crystal & case & theory & remark & Al 2p3/2 XPS peak position on a binding-energy scale zeroed at the adsorbate-free surface's vacuum level and calibrated with one measured line [eV] \\
\hline
bare α-Al2O3(0001) & Al atom (in C4H10AlO; bonded to O and C, and to 3 O of the surface) of reacted AlMe2(OiPr) (split into C4H10AlO (on Al and O) and CH3 (on Al)), coverage 0.73 per nm² & HSE06 ΔSCF on r2SCAN+rVV10 geometries & its lab check passed, but had no case like this; its calibration, in a metal, may not carry over; other products may be lower & 79.95 \\